Computed values

r2SCAN+rVV10, quasi-harmonic to first order gives HgPtCl6 in R-3 a mean linear thermal expansion at 300 K by r2SCAN of 16.7 10⁻⁶/K, a mean linear thermal expansion from 300 to 1000 K by r2SCAN of 17.4 10⁻⁶/K and a mean Grüneisen parameter at 300 K by r2SCAN of 1.14.
r2SCAN, quasi-harmonic to first order predicts that LiBO2 in Pna21 has a mean linear thermal expansion at 300 K by r2SCAN of 6.9 10⁻⁶/K, a mean linear thermal expansion from 300 to 1000 K by r2SCAN of 10.4 10⁻⁶/K, a mean Grüneisen parameter at 300 K by r2SCAN of 1.08 and a thermal pressure coefficient at 300 K by r2SCAN of 3.33 MPa/K.
r2SCAN+rVV10, quasi-harmonic to first order predicts that Cs2ReCl6 in Fm-3m has a mean linear thermal expansion at 300 K by r2SCAN of 40.2 10⁻⁶/K and a mean Grüneisen parameter at 300 K by r2SCAN of 1.39.
r2SCAN, quasi-harmonic to first order gives scandium palladium arsenide (ScPdAs) in P-62m, No. 189 a mean linear thermal expansion at 300 K by r2SCAN of 13.4 10⁻⁶/K, a mean linear thermal expansion from 300 to 1000 K by r2SCAN of 13.9 10⁻⁶/K, a mean Grüneisen parameter at 300 K by r2SCAN of 2.22, a thermal pressure coefficient at 300 K by r2SCAN of 5.07 MPa/K, a thermal expansion along a at 300 K by r2SCAN of 16.2 10⁻⁶/K and a thermal expansion along b at 300 K by r2SCAN of 16.2 10⁻⁶/K.